When the reaction AlI2* + F* + HI(g) → AlI3* + HF(g) at a top Al atom (originally bonded to 6 F) on sixfold-coordinated site on the α-AlF3 (01-12) surface (cell area 1.92 nm²) is calculated with HSE06-D3(BJ)//r²SCAN+rVV10 (remark: not checked against measurements; a state may be metastable), the reaction energy of the ligand's uptake is 1.82 eV.